We ran DFT (LDA) on MoReS2Se2 (P3m1, trigonal) and found that its density of states within about 0.2 eV of the Fermi level is 0.476 states/eV per atom.
When NiCu5Al2 (R-3m, rhombohedral) is calculated with revTPSS, the density of states within about 0.2 eV of the Fermi level is 0.325 states/eV per atom.
When Ta2Nb2WB5 (R-3m, rhombohedral) is calculated with LAK, the density of states within about 0.2 eV of the Fermi level is 0.226 states/eV per atom.
We ran DFT-PBEsol on EuPbS2 (R-3m, rhombohedral) (in the unit cell of YbPbS2) (remark: doubtful) and found that its density of states within about 0.2 eV of the Fermi level is 0.195 states/eV per atom and its spin polarisation near the Fermi level is 97.25 %.
We ran DFT-PBE on AlB2 (P6/mmm, hexagonal) (-4.5% equibiaxial strain in (0001)) and found that its density of states within about 0.2 eV of the Fermi level is 0.127 states/eV per atom, its energy relative to the unstrained cell is 77.40 meV/atom and its mean in-plane stress, positive in tension is -33.92 GPa.
When Bi2Pd (I4/mmm, tetragonal) (uniaxially strained by -3.6% along [110], zero transverse strain) is calculated with DFT (LDA), the density of states within about 0.2 eV of the Fermi level is 0.382 states/eV per atom, the mean Fermi velocity is 9.560 10⁵ m/s, the energy relative to the unstrained cell is 11.41 meV/atom and the uniaxial stress, positive in tension is -4.309 GPa.
When hcp Cu (P63/mmc) (started as P-3m1) is calculated with rev-vdW-DF2, the density of states within about 0.2 eV of the Fermi level is 0.336 states/eV per atom and the mean Fermi velocity is 9.548 10⁵ m/s.
When HfScW2Mo2 (Imm2, orthorhombic) is calculated with MS2, the density of states within about 0.2 eV of the Fermi level is 0.711 states/eV per atom.
When RuNiAl2 (P4/mmm) (+4.5% shear strain between [100] and [001]) is calculated with DFT-PBE, the density of states within about 0.2 eV of the Fermi level is 0.349 states/eV per atom, the mean Fermi velocity is 5.277 10⁵ m/s, the energy relative to the unstrained cell is 8.643 meV/atom and the shear stress is 4.790 GPa.
We ran DFT (LDA) on KBi2 (Fd-3m, cubic) (remark: doubtful) and found that its density of states within about 0.2 eV of the Fermi level is 0.605 states/eV per atom.
When SnIn2Se4 (I-4m2) is calculated with DFT-PBEsol, the density of states within about 0.2 eV of the Fermi level is 0.261 states/eV per atom.
When PdPTe (Cm, monoclinic) (uniaxial [100] strain of +1%) is calculated with DFT (LDA), the density of states within about 0.2 eV of the Fermi level is 0.416 states/eV per atom, the mean Fermi velocity is 7.670 10⁵ m/s, the energy relative to the unstrained cell is 0.454 meV/atom and the uniaxial stress, positive in tension is 0.832 GPa.
When W2CoPt (Pmm2, orthorhombic) is calculated with optB86b-vdW, the density of states within about 0.2 eV of the Fermi level is 0.588 states/eV per atom and the mean Fermi velocity is 4.394 10⁵ m/s.
When BaSrNbTiO6 (P4mm, tetragonal) (+1.2% equibiaxial strain in (001)) is calculated with DFT-PBEsol, the density of states within about 0.2 eV of the Fermi level is 0.204 states/eV per atom, the energy relative to the unstrained cell is 4.089 meV/atom and the mean in-plane stress, positive in tension is 4.468 GPa.
When CrMnTe2 (P-3m1, trigonal) is calculated with DFT-PBEsol, the density of states within about 0.2 eV of the Fermi level is 0.645 states/eV per atom, the mean Fermi velocity is 3.007 10⁵ m/s, the spin polarisation near the Fermi level is -4.98 %, the largest spin moment on one atom is 3.452 μB and the energy relative to the Pmma structure is -3.15 meV/atom.
When TaNbCN (P3m1, trigonal) (-3.6% equibiaxial strain in (10-10)) is calculated with DFT-PBE, the density of states within about 0.2 eV of the Fermi level is 0.564 states/eV per atom and the mean Fermi velocity is 4.229 10⁵ m/s.
When Zr4NbN5 (R-3m, rhombohedral) is calculated with DFT-PBE, the density of states within about 0.2 eV of the Fermi level is 0.364 states/eV per atom.
We ran DFT-PBE on Mg2Ni3P (R-3m) (+0.5% uniaxial strain along [0001]) and found that its density of states within about 0.2 eV of the Fermi level is 0.526 states/eV per atom, its energy relative to the unstrained cell is 0.212 meV/atom and its uniaxial stress, positive in tension is 1.144 GPa.
We ran rev-vdW-DF2 on ScB2N3 (Fmm2, orthorhombic) (in the unit cell of AlB2N3) and found that its density of states within about 0.2 eV of the Fermi level is 0.201 states/eV per atom.
We ran DFT-r2SCAN on MgCu2-type CaAl2 (+3% equibiaxial strain in (001)) and found that its density of states within about 0.2 eV of the Fermi level is 0.414 states/eV per atom.
When TiRuNiIr (P4mm, tetragonal) is calculated with DFT-PBE, the density of states within about 0.2 eV of the Fermi level is 0.928 states/eV per atom and the mean Fermi velocity is 2.402 10⁵ m/s.
When NiCu4 (C2/m) (-3% biaxial strain in the (001) plane) is calculated with LAK, the density of states within about 0.2 eV of the Fermi level is 0.430 states/eV per atom.
We ran DFT-PBE on cubic LaTiO3 (Pm-3m, cubic) and found that its density of states within about 0.2 eV of the Fermi level is 0.426 states/eV per atom.
When FeNiB (Fmmm) (-1.5% biaxial strain in the (100) plane, other dimensions held) is calculated with DFT-PBEsol, the density of states within about 0.2 eV of the Fermi level is 0.831 states/eV per atom, the spin polarisation near the Fermi level is -10.68 %, the largest spin moment on one atom is 1.532 μB, the energy relative to the unstrained cell is 8.696 meV/atom and the mean in-plane stress, positive in tension is -10.14 GPa.